Calculated properties

aqueous-phase F⁻ attack that cleaves the Si–N bond of the SiN_x model cluster Si(NH2)2(OH)-NH2, microsolvated by 3 extra waters, 1 mol/L etchant, associative route by ωB97M-V/SMD//B3LYP-D4 (remark: this method missed its lab check) → G(INT4, adduct) − G(separated reactants) at 25 °C 31.5 kJ/mol, G(fifth intermediate, adduct) − G(separated reactants) at 25 °C 31.9 kJ/mol